{"formula": "reaction Ru(CH2)Cp(CO)2* → RuCp(CO)2* + CH2* on Ru(0001)", "xc": "rev-vdW-DF2", "remark": "this method puts whole depositions too far uphill", "reaction energy (each species adsorbed separately) [eV]": -0.72}
{"formula": "Pca21-phase Hf₀.₅Zr₀.₅O₂ doped with 6.25% Al and 6.25% Sc (cation-site basis) and containing 3.12% compensating O vacancies (O-site basis)", "case": "no applied stress, one SQS realization with cell contents Hf₁₄Zr₁₄Al₂Sc₂O₆₂", "xc": "HSE", "remark": "not checked against measurements; a more distorted form of the stress-free polar phase is lower", "calculated band gap (counting any defect levels) [eV]": 5.30}